Calculated properties

Within r2SCAN+rVV10, a surface Zn atom (bonded to 4 O; 1.3 Å below the adsorbate-free surface's top heavy atom) beside intact adsorbed iPrOH on hydroxylated (0001) slab of wurtzite ZnO (bridging OH: 5.6 nm⁻²) (adsorbed at a surface density of 0.92 × 10¹⁴ per cm²) (remark: the slab has an unscreened polarization field; at best metastable, as a reacted form is lower; a bond of the surface opens) is found to have a min. Zn-O bond distance of 1.97 Å and a maximum Zn–O bond length of 2.05 Å. Cl on O's site next to Ga on Zr's site in monoclinic ZrO2 in P21/c (charge +1, spin 1/2, on the O site with 3 Zr at a mean 2.09 Å, about C1 symmetry, nucleus: O with 2 Zr at 2.05 to 2.11 Å and 1 O at 2.26 Å, with the most spin) was studied in HSE06 (remark: this charge is never the stable one), where its isotropic part of the ¹⁷O hyperfine tensor equals -52.9 MHz, its anisotropic part b of the ¹⁷O hyperfine interaction (A∥ = a<sub>iso</sub> + 2b) equals -101 MHz, its ¹⁷O NQCC equals -11.3 MHz, its EFG asymmetry parameter η equals 0.26, its site spin magnetisation (Voronoi-cell integration) equals 0.644 electrons and its spin-up minus spin-down s occupation in the atom's PAW sphere equals 0.011 electrons. Within LAK on r2SCAN geometries, a Ga atom (bonded to 5 O at 1.87 to 2.09 Å) in a-InGaZnO (In:Ga:Zn = 2:1:3) (melt-quench model no. 6, without defects) (remark: such values missed their lab check; a learned potential made the glass; the sign means little, as η is near 1) is found to have a NQCC C_Q for Ga-71 of -8.1 MHz. Within ωB97M-V//r2SCAN+rVV10, the reaction H2O(g) → OH* + H* (dissociative adsorption; OH goes to the Ga atom and H to the As atom) at a threefold atom at the trench's edge and the dimer atom that it bears (bare Ga and bare As) on clean (001) surface of GaAs in the β2(2×4) structure (slab model with a 2.55 nm² lateral cell) (remark: r2SCAN+rVV10 missed its lab check on barriers) is found to have a barrier height referenced to the adsorbed state of 1.43 eV, an apparent activation energy (TS relative to the separated reactants) of 0.56 eV and a reverse barrier of 1.21 eV. Within PBEsol, a SrTiO<sub>3</sub>–SrZrO<sub>3</sub> perovskite superlattice with (001) orientation (repeating sequence of 3 then 1 cation planes, unstressed cell) (remark: not checked against measurements) is found to have a ΔE<sub>f</sub> w.r.t. 0.75 SrTiO<sub>3</sub> + 0.25 SrZrO<sub>3</sub> (both perovskite) of 46.9 meV per formula unit. gaseous SiH3(NHtBu) (name: (tert-butylamino)silane) was studied in G0W0@ωB97X-D3(BJ)//ωB97X-D3(BJ), where its binding energy of occupied level 13 counted down from the HOMO, degenerate levels counted once equals 18.9 eV. the gas-phase dissociative electron attachment e⁻ + Nb(iPr)Cl4 → Nb(iPr)Cl3⁻ + Cl was studied in r2SCAN-D4//ωB97X-D3(BJ) (remark: not checked against measurements), where its minimum energy thermochemically required for the reaction at 0 K equals 1.43 eV. the reaction AlI3* → AlI2* + I* on Al-terminated γ-TiAl(110) precovered with 17.5 F per nm² (slab area 1.37 × 10⁻¹⁴ cm² per cell) was studied in harmonic transition-state theory on RPBE//rev-vdW-DF2 (remark: the surface itself rearranges; the layer rearranges into a higher form than its reference, and a lower one may exist; it may split as it lands; the layer has a lower arrangement that the search missed; the layer rearranges into a lower form than its reference; the search may have missed a lower arrangement of the layer; may include a further rebuilding of the surface; the path may rise further; only an estimate, as no saddle converged; may be too fast, as any rise to the separated fragments isn't counted), where its log10 of the forward rate coefficient in s⁻¹ at 200 °C equals 5.3, its log10 of the forward rate coefficient in s⁻¹ at 300 °C equals 6.5 and its log10 of the forward rate coefficient in s⁻¹ at 400 °C equals 7.3. Within rev-vdW-DF2, Ti(C6H6)2 adsorbed on Si-terminated C54-TiSi2(111) precovered with 17.6 Ti per nm² (1.82 nm² cell) (remark: it may split as it lands) is found to have a nearest-neighbour distance from adsorbate Ti to surface Ti of 2.81 Å, a shortest C–Ti bond length between adsorbate and surface of 2.17 Å, a shortest H–Ti bond length between adsorbate and surface of 1.92 Å, a r<sub>max</sub>(Ti–C), adsorbate-internal bonds of 2.36 Å, a length of the longest C-C bond within the adsorbed species of 1.53 Å and a r<sub>max</sub>(C–H), adsorbate-internal bonds of 1.19 Å. Within LAK on r2SCAN geometries, a Ga atom (bonded to 5 O; 3.30 Å from the defect) at an O vacancy (charge +2; the missing O was bonded to 3 Ga; nearest metals Ga at 2.1 Å, Ga at 2.4 Å, Ga at 2.5 Å, In at 3.2 Å and Ga at 3.3 Å) in In-Ga-O in the amorphous phase (In:Ga at. ratio 1:2) (remark: such values missed their lab check; a learned potential made the glass) is found to have a NQCC C_Q for Ga-71 of 15.6 MHz. Within LC-ωPBE-D3(BJ)/SMD//B3LYP-D4, hydrolysis of Si(OSiH<sub>3</sub>)(OH)F–OSiH<sub>3</sub> (a cluster mimicking SiO<sub>2</sub>) at the Si–O bond promoted by H<sub>3</sub>PO<sub>4</sub>(aq) (3 added explicit waters, c(etchant) = 1 mol/L, along the associative path) (remark: this method missed its lab check) is found to have a free energy of the H-transfer transition state TS3 relative to the isolated reactants at 25 °C of 49.8 kJ/mol. A defect pair of a silicon vacancy defect and fluorine in an interstitial position (Vac<sub>Si</sub>–F<sub>i</sub>) in 4H-SiC in No. 186 (hexagonal Si site, spin moment 0 μB in charge state +1 and 1 μB in charge state 0) was studied in HSE06 (remark: the same atoms are lower as another defect; the spin is unsure; the carrier changes its orbital on the way; from an extrapolated curve; such barriers missed their lab check, and real ones can be far lower), where its hole capture barrier E<sub>b</sub> (classical, CCD, initial charge state q = 0) equals 0.00 eV. the reaction AlH3(N(CH3)3)* → AlH2(N(CH3)3)* + H* on Al-terminated Al3Ta(110) precovered with 7.2 CH3 per nm² (1.4 nm² cell) was studied in optB88-vdW//rev-vdW-DF2 (remark: the same calculation in rev-vdW-DF2 missed its lab check on clean surfaces' barriers; the layer has a lower arrangement that the search missed; any barrier to entering the layer is left out; only an estimate, as no saddle converged), where its transition-state energy referenced to the vapour-phase reactant equals -1.01 eV. the aqueous cleavage of the Si-H bond of SiH2(NH2)-H (a cluster model of hydrogen-rich nitride or polysilazane) by OH⁻ (3 further explicit waters, etchant at 1 mol/L, associative path) was studied in LC-ωPBE-D3(BJ)/SMD//B3LYP-D4 (remark: this method missed its lab check), where its effective activation Gibbs energy at 25 °C (maximum rise above the lowest preceding minimum, reactants included) equals 49.2 kJ/mol and its log₁₀(k<sub>TST</sub>/s⁻¹) per bond (25 °C, [etchant] = 1 M) equals 4.2. the isolated W adatom on Rh(111) at an A step (square microfacet) was studied in PBEsol (remark: the same calculation in r2SCAN+rVV10 missed its lab check on barriers; the adatom is metastable, as it's lower once it enters or rearranges the surface), where its upper-terrace surface diffusion activation energy, hop mechanism equals 0.451 eV, its barrier to adatom hopping along the ascending step edge, on the lower terrace side equals 0.915 eV, its hopping barrier for interlayer transport down the step, measured from the upper-edge site equals 1.451 eV, its excess energy of the hop-down transition state over the terrace-hop transition state equals 1.130 eV, its step-down diffusion barrier via atomic exchange, relative to the upper-edge site equals 0.231 eV and its Ehrlich–Schwöbel barrier via atomic exchange (saddle-point energy at the step minus that on the terrace) equals -0.091 eV. An O atom (bonded to 3 In and 1 Ga; 3.95 Å from the defect) at interstitial H (charge -1; as a hydroxyl; nearest metals Ga at 2.4 Å, In at 2.5 Å, In at 2.7 Å, In at 2.9 Å and In at 3.0 Å) in In-Ga-O in the amorphous phase (In:Ga at. ratio 2:1) was studied in LAK on r2SCAN geometries (remark: such values missed their lab check; a learned potential made the glass; the structure isn't a minimum in HSE06; it may ionize in a larger cell; metals trap two of the electrons, and in HSE06 such forms are almost never as stable as charge +1), where its ¹⁷O C_Q equals -2.11 MHz. An O atom (bonded to 4 Zn; 2.86 Å from the defect) at an O vacancy holding one H (charge +1; as H on metal; the missing O was bonded to 2 In and 2 Zn; nearest metals Zn at 2.0 Å, In at 2.2 Å, Zn at 2.3 Å, In at 2.4 Å and In at 2.8 Å) in In-Zn-O in the amorphous phase (In:Zn at. ratio 1:5) was studied in HSE06 on r2SCAN geometries (remark: such values missed their lab check; a learned potential made the glass; the sign means little, as η is near 1), where its ¹⁷O C_Q equals -2.32 MHz. the rupture of the Si–Cl bond of the post-halogen-etch silicon model cluster Si(SiH<sub>3</sub>)<sub>3</sub>–Cl by HF(aq) (2 added explicit waters, c(etchant) = 1 mol/L, along the associative path) was studied in r2SCAN-D4/SMD//B3LYP-D4 (remark: this method missed its lab check), where its effective activation Gibbs energy at 25 °C (maximum rise above the lowest preceding minimum, reactants included) equals 59.4 kJ/mol and its log₁₀(k<sub>TST</sub>/s⁻¹) per bond (25 °C, [etchant] = 1 M) equals 2.4. an MFM capacitor at V = 0 (film: Pca21 Hf<sub>0.5</sub>Zr<sub>0.5</sub>O<sub>2</sub> (001), both electrodes: Mo (110)) (8 cation planes thick, ordered alloy, bcc Mo strained to fit the film, abrupt single-domain model, polarization counted from cubic fluorite, with Zr in place of all the outermost cations at its top interface) was studied in TASK on r2SCAN+rVV10 geometries (remark: not checked against measurements), where its Φ<sub>Bn</sub>(P↑) − Φ<sub>Bn</sub>(P↓), averaged over both interfaces equals 0.29 eV. the reaction Ir(MeCp)(chd)* → Ir(cyclo[C(CH2)CHCHCHCH])(chd)* + H* on Ir(211) precovered with 1.6 (MeCp) per nm² (1.82 nm² cell, chd: 1,3-cyclohexadiene) was studied in optB88-vdW//rev-vdW-DF2 (remark: the same calculation in rev-vdW-DF2 missed its lab check on clean surfaces' barriers; an adsorbate's ring lies on the surface, and has nearly left its metal), where its transition-state energy relative to the adsorbed reactant equals 0.80 eV. an O vacancy with added 2 H near the interface of Al2O3 on Al0.25Ga0.75N(0001) (0.8 Å into the amorphous Al2O3 from interface 1, the Ga face, (0001), of Al0.25Ga0.75N against Al2O3) was studied in TASK (remark: one site in one model; shallow levels aren't counted; the passivant doesn't stay bonded at the defect; includes a wider rearrangement of the stack; its depth differs with its charge), where its lowest-energy charge state with the Fermi level at the Al<sub>0.25</sub>Ga<sub>0.75</sub>N valence band edge equals 4 e and its stable defect charge state at E<sub>F</sub> = E<sub>C</sub> of Al<sub>0.25</sub>Ga<sub>0.75</sub>N equals 0.00 e. the gas-phase abstraction Co(EtCp)2 + H → Co(cyclo[C(CH2CH2)CHCHCHCH])(EtCp) + H2 was studied in ωB97M-V//ωB97X-D3(BJ), where its κ<sub>Eck</sub> at 100 °C for the highest-lying TS equals 3.7, its κ<sub>Eck</sub> at 200 °C for the highest-lying TS equals 2.2, its κ<sub>Eck</sub> at 300 °C for the highest-lying TS equals 1.7 and its κ<sub>Eck</sub> at 400 °C for the highest-lying TS equals 1.5. one Cl atom replacing one O atom in amorphous In-Ga-Zn oxide (In:Ga:Zn atomic ratio 2:1:2) was studied in r²SCAN (remark: a learned potential made the glass; not checked against measurements; a lower hop is often missed; one hop doesn't show how mobile it is; the sites that gave a value needn't be typical), where its std. dev. over sites of the minimum single-hop Cl migration energy, charge state +1 equals 0.49 eV. the aqueous equilibrium [Bi(SO4)(H2O)6]⁺ + SO4²⁻ ⇌ [Bi(SO4)2(H2O)6]⁻ (ligand, in any protonation state: sulfate) was studied in ωB97M-V/SMD//B3LYP-D4 with no outer waters (remark: this method missed its lab check; the method's mean absolute error on like measurements is 9.3 log units), where its log10 of the complex formation constant at 25 °C equals 9.6 and its standard reaction Gibbs energy at 25 °C equals -54.7 kJ/mol. Within r2SCAN with a full core hole, an O atom (neighbours Zn at 2.01 Å (which has 3 O), In at 2.05 Å (6 O), Zn at 2.09 Å (4 O), In at 2.18 Å (6 O); 2.76 Å from the defect) at an O vacancy (charge 0; the missing O was bonded to 1 In and 2 Zn; nearest metals Zn at 1.6 Å, Zn at 1.6 Å, In at 1.8 Å, In at 3.1 Å and In at 3.6 Å) in In-Zn-O in the amorphous phase (In:Zn at. ratio 5:1) (remark: such values missed their lab check; a learned potential made the glass) is found to have a ΔE<sub>onset</sub> (O K-edge XAS, relative to the same atom without the defect) of -0.15 eV and an E<sub>centroid</sub>(with defect) − E<sub>centroid</sub>(without defect) for the same atom's O K-edge absorption of -0.01 eV. Dissolved La in Ag in Fm-3m was studied in optB86b-vdW on r2SCAN geometries (remark: the same calculation in r2SCAN missed its lab check on differences between solutes), where its equilibrium activation enthalpy of vacancy-assisted diffusion, with its most stable site as the zero of energy equals 1.18 eV. O atom on the mixed Al/Co-terminated CoAl(110) surface bearing 6.6 AlCl/nm² (slab area 0.91 × 10⁻¹⁴ cm² per cell) was studied in rev-vdW-DF2, where its net QTAIM charge on the adsorbate equals -1.50 e, its work function shift upon adsorption equals 0.02 eV and its largest harmonic frequency of the adsorbed species equals 490 cm^-1. The reaction O-H* + Sn(OMe)4 → O-Sn(OMe)3* + MeOH (first ligand exchange) on amorphous InGaZnO4 with 6.9 OH per nm² (1.16 nm² cell) was studied in r2SCAN+rVV10 (remark: one patch of a glass that a learned potential made), where its newly formed Sn–O bond distance in the final state equals 1.96 Å. inward diffusion of N at the Si-terminated PtSi(011) surface (axes b < a < c, 1.3 N atoms/nm², from its most stable site up to 2.37 Å deep to that 2.37 to 4.73 Å deep) was studied in RPBE + harmonic transition-state theory on rescaled rev-vdW-DF2 geometries and vibrations (remark: not checked against measurements; a whole plane shifted sideways, so it may depend on the slab's size), where its log10 of the rate coefficient in 1/s at 200 °C equals -1.0, its log10 of the rate coefficient in 1/s at 300 °C equals 1.5 and its log10 of the rate coefficient in 1/s at 400 °C equals 3.2. the reaction of HCl with YCl<sub>2</sub>(H<sub>2</sub>O)–OY(OH)<sub>2</sub>(H<sub>2</sub>O) (model compound for Y<sub>2</sub>O<sub>3</sub>) that cleaves the Y–O linkage in aqueous solution (extra explicit H2O: 3, etchant: 1 mol/L, preassociated, pathway: metal binds incoming ligand first) was studied in r2SCAN-D4/SMD//B3LYP-D4 (remark: this method missed its lab check; the metal has fewer neighbors than in many solids, so may react far more easily than its film; the metal may hold too few waters; ωB97M-V's barriers on metals are below measured ones; forms with a further bridge, which can be much lower, were left out), where its effective activation Gibbs energy at 25 °C (maximum rise above the lowest preceding minimum, reactants included) equals 47.3 kJ/mol and its log10 of the reaction rate per bond in 1/s from the Eyring equation at 25 °C with the preassociated etchant complex at 1 M equals 4.5. Within PBE0-D3(BJ)//ωB97X-D3(BJ), the MoO(NH<sub>2</sub>)<sub>2</sub>Cl<sub>2</sub>···NH<sub>3</sub> precursor complex on the gas-phase protolysis pathway to MoO(NH<sub>2</sub>)<sub>3</sub>Cl + HCl (2S+1 = 1) (remark: not checked against measurements) is found to have a relative enthalpy at 298 K (vs. separated reactants) of -63.4 kJ/mol. An ordered monolayer of the thiol C6H6S (R-SH → RS* + ½ H2, R = phenyl) on bare Ti(0001) surface (3.85 × 10¹⁴ molecules/cm², 2 per cell) was studied in BEEF-vdW on rev-vdW-DF2 geometries (remark: this kind of calculation missed its lab check; r2SCAN+rVV10's magnetism here may be an artefact; such changes were mostly too negative; a ring has leant over, and binds through its carbons; a packing with broken molecules is lower, so the layer may not last; without spin, though the layer may be magnetic), where its work function shift ΔΦ on coating equals -1.28 eV.